DFT results

Formula & Symmetry & Functional & Calculated band gap Eg [eV] \\
\hline
NaLaMn2As2O & #129 & r2SCAN meta-GGA & 0.97 \\
layered LiNbO2 & - & G0W0 with spin-orbit coupling & 2.39 \\
Al6WO12 & #2 & HSE06 hybrid DFT & 3.57 \\
OsSi2S2 & P21/c & G0W0 with spin-orbit coupling & 1.18 \\